Computed values

1. InGaZnO₄ in the amorphous state, O atom (bonded to 2 In, 1 Ga and 1 Zn at 1.84 to 2.31 Å), defect-free, melt-quenched sample 1: LAK on r2SCAN geometries (remark: such values missed their lab check; a learned potential made the glass) ¹⁷O quadrupolar coupling constant C_Q 4.24 MHz
2. amorphous In-Ga-Zn oxide (In:Ga:Zn = 1:2:1), O atom (bonded to 2 In and 1 Ga; 3.37 Å from the defect) at an O vacancy (charge +2; the missing O was bonded to 1 In and 2 Ga; nearest metals In at 1.8 Å, Ga at 1.9 Å, Ga at 2.2 Å, Ga at 3.5 Å and Zn at 3.7 Å): DFT-r2SCAN (remark: such values missed their lab check; a learned potential made the glass; includes a lasting rearrangement of the glass) ¹⁷O quadrupolar coupling constant C_Q 4.95 MHz, η (EFG) 0.72
3. a-In–Ga–Zn–O with cation ratio In:Ga:Zn = 1:1:4, O atom (bonded to 2 In and 1 Zn; 2.86 Å from the defect) at an O vacancy (charge 0; the missing O was bonded to 1 In, 1 Ga and 2 Zn; nearest metals Ga at 1.6 Å, Zn at 1.7 Å, In at 2.4 Å, Zn at 2.6 Å and Zn at 3.3 Å): LAK on r2SCAN geometries (remark: such values missed their lab check; a learned potential made the glass) ¹⁷O quadrupolar coupling constant C_Q 4.85 MHz
4. a-In–Ga–Zn–O with cation ratio In:Ga:Zn = 2:1:1, O atom (bonded to 1 In and 2 Ga; 3.19 Å from the defect) at interstitial H (charge -1; as H on metal; nearest metals Zn at 1.6 Å, In at 1.8 Å, In at 3.2 Å, In at 3.4 Å and Ga at 3.5 Å): LAK on r2SCAN geometries (remark: such values missed their lab check; a learned potential made the glass; usually not the lowest form at this charge; includes a lasting rearrangement of the glass) ¹⁷O quadrupolar coupling constant C_Q 4.10 MHz